Computed values

Calculations on Cu3Ti (space group Fm-3m, no. 225) (in the unit cell of VCu3) with r2SCAN+SOC yield a density of states within about 0.2 eV of the Fermi level of 0.655 states/eV per atom.